DFT results

| Crystal | Symmetry | Functional | Result |
|---|---|---|---|
| ZrIrZn₅ | #123 | PET-OMat-S (machine-learned potential) | formation energy -0.3 eV per atom |
| BeAu₂F₄ | #121 | PBEsol | volume 14 Å³ per atom |
| Ag₂Te₃ | #43 | PBEsol | density 6.906 g/cm³; mean distance to the nearest neighbour 2.770 Å; lattice constant a 13.76 Å; mean distance from the Te site to its first shell of neighbours 2.809 Å |
| HfGe | #194 | TM | volume 20 Å³ per atom |